We ran r2SCAN+D3(BJ)-ATM on monoclinic Cu2GeS3 (+1.5% biaxial strain in the (001) plane, other dimensions held) and found that its strain energy is 5.105 meV/atom and its average of the two in-plane principal stresses (tension taken as positive) is 2.916 GPa.